DFT results

compound & space group & theory & remark & computed energy band gap [eV] & expt. \\
\hline
K4Ra2SnAs4 & P61 & HSE06 & - & 1.09 & - \\
AgCd & I4/mcm & r2SCAN & - & 0.00 & AgCd (Pm-3m): band gap 0 eV (metallic, no gap) \\
TbFeSi & P4/nmm & PBE & 4f levels left out & 0.00 & - \\
TlAtF6 & P3m1 & G0W0 with spin-orbit coupling & - & 6.07 & - \\
LiGdAl4 & F-43m & r2SCAN & - & 0.00 & - \\
NaSb & I41/acd & HSE06 & - & 0.00 & NaSb (P21/c): band gap 0.82 eV \\
BiI3 & P42/m & PBE & - & 0.28 & BiI3 (R-3): optical gap 1.81 eV (298 K, absorption edge, 200 um thick, optical transmission) \\
RaBiO2Br & Cmcm & HSE06 & - & 4.08 & - \\
ordered SrHf0.5Zr0.5O3 & I4/m & HSE06 & - & 5.46 & - \\
AcAlO3 & Pm-3m & r2SCAN & - & 4.73 & - \\
SiOS & P212121 & HSE06 & - & 5.58 & - \\
LiVIr2 & Fm-3m & HSE06 & - & 0.00 & - \\
Rb2K2O(O2) & Pmmm & GW (G0W0 from HSE06) & - & 4.17 & - \\
MnTiO4 & I41md & r2SCAN+U & - & 1.29 & - \\
rock salt SrSe & - & HSE06 & - & 3.06 & band gap 3.81 eV (NaCl type, single crystal, 2 K, indirect, X conduction band to Γ valence band) \\
ZnAuF3 & Pm-3m & PBE & - & 0.00 & - \\